Simulation summary

Ca2MgSe3 (Immm, orthorhombic) was studied in DFT-HSE06, where its formation enthalpy equals -1.9 eV per atom.

Sc2GaN3 (P3m1) (on the lattice of In2GaN3) was studied in r²SCAN+SOC, where its computed min. direct gap equals 2.491 eV.

Within MS0, SnSiGe2 (Pmm2) (at 1.5 GPa) is found to have a mean atomic volume of 24 Å^3/atom.

Ca3MgCuAg (I4/mmm, tetragonal) was studied in r²SCAN+SOC, where its formation enthalpy equals -0.1 eV per atom.

Within HISS, TiAl2 (P6_222, hexagonal) is found to have a near-Fermi-level density of states (DOS, window half-width ≈ 0.2 eV) of 0.569 states/eV per atom.

Within DFT-HSE06, Ti4Ru (R-3m) is found to have a near-Fermi-level density of states (DOS, window half-width ≈ 0.4 eV) of 0.555 states/eV per atom, a G_VRH of 82.50 GPa, a Hill-averaged Young's modulus of 210.4 GPa, a C11 of 256.9 GPa, a C12 of 102.4 GPa and a C13 of 90.27 GPa.

Within DFT-PBEsol, ordered In0.4Al0.6N (R-3m, rhombohedral) (remark: without LO-TO splitting) is found to have a top zone-centre optical mode of 716 cm-1.

Within DFT-r2SCAN, LiScRhSb (F-43m, cubic) is found to have a direction-averaged lattice contribution to the thermal conductivity at room temperature of 9.558 W m⁻¹ K⁻¹ and a direction-averaged lattice contribution to the thermal conductivity at room temperature with every element isotopically pure of 9.624 W m⁻¹ K⁻¹.

AlSe (C2/m, monoclinic) was studied in MS2 (remark: doubtful: it includes the strain energy of another functional's geometry), where its formation enthalpy equals -0.8 eV per atom.

Within Stillinger-Weber (force field), ordered ZnSe0.5Te0.5 (P-4m2, tetragonal) (+1.5% uniaxial strain along [001]) is found to have a strain-induced change in total energy of 1.138 meV atom⁻¹ and a uniaxial stress (tension positive) of 0.951 GPa.

ordered Sn0.5Ge0.5 (Pmna, orthorhombic) (-1% uniaxial strain along [010]) was studied in BLYP, where its near-Fermi-level density of states (DOS, window half-width ≈ 0.2 eV) equals 0.096 states/eV per atom.

ordered ZrIn0.5Al0.5 (P4/mmm, tetragonal) was studied in DFT-HSE06, where its C13 equals 66.30 GPa, its C33 equals 175.2 GPa, its C44 equals 85.82 GPa, its Poisson's ratio (Voigt–Reuss–Hill average) equals 0.258, its longitudinal wave velocity of the polycrystalline aggregate equals 5.328 km/s and its aggregate shear-wave velocity VS equals 3.044 km/s.

Within GLLB-SC, Na2Ga2OSe3 (C2, monoclinic) (+1% uniaxial strain along [010], other dimensions held) is found to have a computed band gap Eg of 3.5 eV.

Within vdW-DF2, K2MgGeSeS3 (Cm) is found to have a formation enthalpy of -1.3 eV per atom.

PdCuZn2 (P4/mmm) was studied in AM05 (remark: without LO-TO splitting), where its top zone-centre optical mode equals 225 cm-1.

TaRhPtPd (I-4m2, tetragonal) was studied in HISS, where its mean atomic volume equals 15 Å^3/atom.